At the RPBE//rev-vdW-DF2 level, the reaction SiCl3N(C(CH3)(NCH3))(CH3)* → Me-amd* + SiCl3* on Si-terminated NiSi2(111) (Me-amd: N,N'-dimethylacetamidinate) (remark: not checked against measurements; a lower, chelated state may have been missed) shows a reaction energy (each species adsorbed separately) of -1.24 eV.

According to r²SCAN+rVV10, rutile TiO2 with 2 Al for Ti and 1 O vacancy in 16 formula units (lowest arrangement found, (001) film at -1% biaxial strain, space group Fmm2, the ideal rutile cell's axes a ≤ b) (remark: not checked against measurements; the rutile cell can't hold a distortion that may lower it) has a lattice constant a of 4.523 Å, a lattice constant b of 4.523 Å, a lattice constant c of 2.960 Å, a volume per formula unit of 30.27 Å³ and a largest deviation of a cell angle from 90° of 1.1 degrees.

At the optB88-vdW//r²SCAN+rVV10 level, the reaction [C4H9O3P]H* + RuCp2 → [C4H9O3P]Ru(C5H5)* + CpH (RuCp2 = bis(cyclopentadienyl)ruthenium) at a full inhibitor layer of butylphosphonic acid (bound by BuPO3H2 → PC4H10O3* + ½ H2; 5.4 per nm²), less one molecule per cell, on bare (111) face of copper (1.48 nm² supercell) (remark: not checked against measurements; a higher saddle may lie on the way; from a constrained structure, not a true saddle; the reference layer relaxed to a lower form) shows a transition-state energy (relative to the separated reactants) of 2.73 eV and an activation barrier (from the adsorbed state) of 3.35 eV.

According to a collision-limit estimate on PBE0-D3(BJ), the gas-phase reaction [ZnMe(OMe)]2 → 2 ZnMe(OMe) (remark: not checked against measurements) has a log10 of an upper bound on the high-pressure rate constant in s⁻¹ (200 °C) of 1.6, a log10 of an upper bound on the high-pressure rate constant in s⁻¹ (300 °C) of 4.4 and a log10 of an upper bound on the high-pressure rate constant in s⁻¹ (400 °C) of 6.5.

According to ωB97M-V/SMD//B3LYP-D4, the aqueous cleavage of the Si-H bond of SiH(SiH3)2-H (a cluster model of silicon) by HF with acetic acid (3 further explicit waters, etchant at 1 mol/L, its parts already together, associative path) (remark: this method missed its lab check) has a Gibbs energy barrier at 25 °C (largest rise from the reactants or any minimum reached first) of 84.0 kJ/mol and a log10 of the Eyring rate per bond in s⁻¹ (25 °C, 1 mol/L of preassociated etchant) of -1.9.

At the ωB97M-V//PBE0-D3(BJ) level, gaseous Ru(allyl)2 (remark: a ground state's spin is unsure) shows a ground-state spin multiplicity of 1.

According to TASK, an N dangling bond (backed by two Si) near the interface of SiO2 on Si3N4 (model 2) (distance from interface 2 into the amorphous Si3N4: 0.9 Å) (remark: one site in one model; shallow levels aren't counted) has a stable charge with the Fermi level at the VBM of amorphous Si3N4 of 0.00 e and a stable charge with the Fermi level at the CBM of amorphous Si3N4 of -1 e.

According to r2SCAN, wurtzite Al0.67Sc0.33N doped with 16.7% B on the cation sites ((0001)-oriented film at +1% epitaxial strain, biaxial, one Al24Sc16B8N48 special quasirandom structure, uniform switching through the hexagonal layered (h-BN-type) phase) (remark: the same calculation in r2SCAN+rVV10 missed its lab check; real films switch at far lower fields) has an intrinsic coercive field from the path's steepest slope (forward) of 37.4 MV/cm and an intrinsic coercive field from the path's steepest slope (backward) of 24.6 MV/cm.

According to ωB97X-D3(BJ), gaseous MoBr2(CO)3⁺ (doublet, cation of: dibromotricarbonylmolybdenum) has a zero-point energy of 0.709 eV.

At the B2GP-PLYP-D3(BJ)//ωB97X-D3(BJ) level, the gas-phase dissociative ionization e⁻ + allyl → C2H3 + CH2⁺ + 2 e⁻ (parent molecule: allyl radical) (remark: not checked against measurements) shows a thermochemical threshold energy at 0 K of 15.52 eV.

According to HSE06, Si dangling bond with two Si and one O back bonds near the Si(001)/HfO2 interface (0.6 Å from the bottom HfO2/Si(001) interface (interface 2), on the Si side) (remark: one site in one model; this method failed its lab check; includes rebonding) has a vertical level above valence band of Si (charge -1 to 0) of 0.41 eV, a relaxation energy after the vertical transition (charge -1 to 0) of 0.59 eV and a mass-weighted displacement ΔQ between the charge states (0/-1) of 4.9 amu^½ Å.

At the B2GP-PLYP-D3(BJ)//ωB97X-D3(BJ) level, the gas-phase dissociative ionization e⁻ + SeH(SiH3) → Se(SiH3)⁺ + H + 2 e⁻ (remark: not checked against measurements) shows a thermochemical threshold energy at 0 K of 12.21 eV.

At the transition-state theory with Eckart tunneling on PW6B95-D3(BJ)//ωB97X-D3(BJ) level, the gas-phase addition reaction of OsO4 with SiH4 giving OsH(O)3(SiH3O) (remark: not checked against measurements; may be far slower at low pressure) shows a log10 of the rate constant in cm³ molecule⁻¹ s⁻¹ (100 °C, high-pressure limit) of -30.8, a log10 of the rate constant in cm³ molecule⁻¹ s⁻¹ (200 °C, high-pressure limit) of -26.9, a log10 of the rate constant in cm³ molecule⁻¹ s⁻¹ (300 °C, high-pressure limit) of -24.3 and a log10 of the rate constant in cm³ molecule⁻¹ s⁻¹ (400 °C, high-pressure limit) of -22.5.

At the HSE06 on r²SCAN+rVV10 geometries level, polar orthorhombic (space group No. 29) Hf0.5Zr0.5O2 co-substituted with La (3.12% of cation sites) and Al (3.12% of cation sites) plus compensating O-site vacancies (1.56% of O sites) (stress-free, single Hf15Zr15LaAlO63 special quasirandom structure, lowest-barrier path found without constraints for polarization reversal in 32 formula units) shows a computed band gap (at the transition state) of 5.3 eV.

According to rev-vdW-DF2, the reaction AlH2Cl* → AlHCl* + H* on Ru(0001) (remark: this method missed its lab check) has an activation barrier from the adsorbed reactant of 0.06 eV and an energy of the transition state relative to the gas-phase reactant of -3.53 eV.

At the DD-r²SCAN level, N on O's site next to a vacancy of Al in α-Al2O3 (space group R-3c) (in its lowest form at each charge) (remark: the supercell may bias an open shell's anisotropy; not checked against measurements) shows a lowest principal value of the elastic dipole (positive if it expands the crystal) (charge -1, Fermi level at the valence band top) of -3.7 eV, a middle principal value of the elastic dipole (positive if it expands the crystal) (charge -1, Fermi level at the valence band top) of 7.3 eV and a highest principal value of the elastic dipole (positive if it expands the crystal) (charge -1, Fermi level at the valence band top) of 16.6 eV.

According to HSE06, CsCl-type PdLi (space group Pm-3m, cubic) (crystal structure from r2SCAN) has a product ρλ of resistivity and mean free path (constant mean free path) of 10.8 ×10⁻¹⁶ Ω m².

According to a mean-field microkinetic model on optB88-vdW//rev-vdW-DF2 (worse than guessing on published processes), thermal ALD of RuSi on Ru/Si-terminated CsCl-type RuSi(110) from Ru(dmbd)(CO)3, then SiH4 (doses: 10 Pa for 2 s then 100 Pa for 10 s, with 5 s purges, dmbd: 2,3-dimethylbutadiene) (remark: this model missed its lab check; growth from the precursor alone may be false; the model has no sink for the precursor's carbon, so any that stays limits growth; no growth of RuSi, with solid SiC favoured; that may be false, as this functional puts deposition too far uphill) has a net Ru growth per cycle (100 °C) of 0.00 atoms/nm², a net Si growth per cycle (100 °C) of 0.00 atoms/nm², a net Ru growth per cycle (200 °C) of 0.00 atoms/nm² and a net Si growth per cycle (200 °C) of 0.00 atoms/nm².

At the HSE06 on r²SCAN+rVV10 geometries level, a t-ZrO2 (112) slab in vacuum (P42/nmc, 3 cation layers) (indexed with a = 3.6 Å, b = 3.6 Å, c = 5.2 Å, no adsorbates, symmetry imposed) (remark: not checked against measurements; keeps its phase only while its symmetry is held; the k-mesh can miss a band edge) shows an ionisation energy (mean of both faces) of 6.61 eV, an electron affinity (mean of both faces) of 1.77 eV and a computed band gap (counting any surface states) of 4.8 eV.

According to harmonic transition-state theory on optB88-vdW//rev-vdW-DF2, breakdown of N2 already adsorbed on mixed cobalt/silicon-terminated CoSi(100) into 2 adsorbed nitrogen atoms (remark: the same calculation in rev-vdW-DF2 missed its lab check on barriers) has a log10 of the forward rate constant in s⁻¹ (200 °C) of -15.5, a log10 of the forward rate constant in s⁻¹ (300 °C) of -10.8, a log10 of the forward rate constant in s⁻¹ (400 °C) of -7.4, a log10 of the backward rate constant in s⁻¹ (300 °C, per site at unit coverages) of -2.9 and a log10 of the reaction probability per collision from the gas (300 °C) of -18.0.

At the r2SCAN level, wurtzite GaN doped with 4.17% B on the cation sites ((0001) film, biaxial strain ε = +2%, one quasi-random cation arrangement in a Ga46B2N48 cell) (remark: not checked against measurements) shows a lattice constant a of 3.221 Å and a lattice constant c of 5.096 Å.

At the r²SCAN+rVV10 level, free-standing 2H-MoSe2 monolayer with Hf at the Mo site (remark: such values missed their lab check) shows a transition level above valence band (+1/0) of -0.14 eV, a transition level below conduction band (+1/0) of 1.71 eV, a transition level relative to the vacuum level (+1/0) of -5.72 eV, a transition level above valence band (0/-1) of 0.61 eV, a transition level below conduction band (0/-1) of 0.96 eV and a transition level relative to the vacuum level (0/-1) of -4.97 eV.

According to LAK with a full core hole on r²SCAN geometries, an O atom (of a hydroxyl; neighbours Ga at 1.99 Å (which has 5 O), Ga at 2.00 Å (4 O), In at 2.44 Å (6 O); H at 0.970 Å; 0.97 Å from the defect) at interstitial H (charge +1; as a hydroxyl; nearest metals Ga at 2.5 Å, Ga at 2.6 Å, In at 2.9 Å, In at 3.3 Å and Zn at 3.5 Å) in a-InGaZnO (In:Ga:Zn = 1:3:2) (broadened by 1 eV, energy scale aligned to the experimental peak of ZnO) (remark: such values missed their lab check; a learned potential made the glass) has an onset of the O K-edge absorption (where the cross-section reaches 0.25 Mb) of 533.44 eV, a centroid of the O K-edge absorption (over 528 to 548 eV) of 539.30 eV, a peak energy of the O K-edge absorption (1st of 2 peaks) of 535.7 eV and a peak energy of the O K-edge absorption (2nd of 2 peaks) of 546.2 eV.

At the harmonic transition-state theory on RPBE//rev-vdW-DF2 level, the reaction RhCl(CO)2* → RhCl(CO)* + CO* on Rh(111) precovered with 6.0 Cl per nm² (1.01 nm² cell) (remark: an adsorbed state may be short-lived; may be too fast, as any rise to the separated fragments isn't counted) shows a log10 of the forward rate constant in s⁻¹ (200 °C) of 7.2, a log10 of the forward rate constant in s⁻¹ (300 °C) of 8.2 and a log10 of the forward rate constant in s⁻¹ (400 °C) of 8.9.

According to PBE0-D3(BJ), gaseous CoI (remark: spin-orbit coupling is treated only roughly) has a dipole moment of 4.54 D, a HOMO energy of -6.22 eV, a computed HOMO-LUMO gap of 3.23 eV, a zero-point energy of 1.6 kJ/mol, a standard entropy at 298 K of 262 J/(mol K) and a harmonic wavenumber of the strongest infrared band of 263 cm-1.

According to r²SCAN+rVV10, one triplet O2 molecule in amorphous SiN:H network in which H makes up 20% of the atoms (Si44N62H26 cell) (diffusion bottleneck in one simulation cell, ring of 8 Si + 8 N, center 1.37 Å from the nearest unperturbed host atom, closest contact d(O–H) = 1.90 Å) (remark: not checked against measurements; the glass is a bond-switching model; the search can miss sites where the gas takes an electron or reacts; for the intact gas, which may also react with the glass) has a barrier to permeation (highest point of the easiest path through the glass, relative to the free gas) of 1.54 eV, a barrier to diffusion (highest point of the easiest path through the glass, relative to the lowest site) of 1.61 eV and a zero-point correction to the barrier to permeation of 0.06 eV.

According to HSE06 (partly with r²SCAN force constants) + T-matrix and Boltzmann transport, an Al atom occupying a Hf lattice site (AlHf) in m-HfO2 (q = -1, defect density 1×10²⁰ cm⁻³, without phonon-carrier scattering, orientational average) (remark: the same calculation in r2SCAN missed its lab check on dopants that give free carriers; the defect's scattering is probably a little low; the host's anharmonic force constants fit less well than usual) has a lattice thermal conductivity at 300 K (with only the defect's force-constant change) of 10.3 W/(m K).

At the PBEsol on HSE06 geometries level, an As atom occupying a N lattice site (AsN) in beta-Si3N4 (charge -1, spin 1/2, on the N site with 3 Si at a mean 1.74 Å, about C1 symmetry, nucleus: Si with 4 N at 1.70 to 1.73 Å, 4.75 Å from the atom with the most spin) (remark: this charge is never the stable one) shows a net spin on the atom (in its Voronoi cell) of 0.020 electrons.

According to r2SCAN, an interstitial F atom (F_i) in intermetallic Al3Ti (space group I4/mmm, tetragonal) (D0₂₂ phase) has a relaxation volume (256-site supercell) of 14.0 Å³ and a distance from the defect atom to the nearest Al atom of 1.82 Å.

At the r2SCAN level, Ag at the Σ19 symmetric tilt grain boundary of bcc Mo with boundary plane (116) and tilt axis [1-10] (solute concentration at the boundary of 1 atom/0.61 nm²) (remark: this method missed its lab check) shows a segregation energy from a substitutional site in bulk Mo (negative if bound) (most stable site) of -1.33 eV.

According to transition-state theory on optB88-vdW//r²SCAN+rVV10, the reaction C6H15OSi* + H* → C6H16OSi at a full inhibitor layer of (tert-butyl)(dimethylamino)dimethylsilane (bound by SiMe2(tBu)(NMe2) + H* → SiC6H15* + C2H7N; 2.1 per nm²) on a-SiO2 slab with 4.1 surface OH per nm² (1.45 nm² supercell) (remark: r2SCAN+rVV10 missed its lab check on layers' densities and losses; one patch of a glass that a learned potential made; the products lie above the transition state; the slab has a lower form) has a Arrhenius activation energy of the forward reaction (250 °C) of 1.23 eV and a log10 of the rate constant of the forward reaction in s⁻¹ (250 °C) of 1.0.

At the r2SCAN level, vanadium (V, which isn't a vacancy) on Ti's site in anatase TiO2 (space group I41/amd) shows a distance from the V atom to its nearest neighbour, O (charge 0) of 1.91 Å, a displacement of the V atom from the lattice site (charge 0) of 0.01 Å, a distance from the V atom to its nearest neighbour, O (charge -1) of 1.92 Å and a displacement of the V atom from the lattice site (charge -1) of 0.05 Å.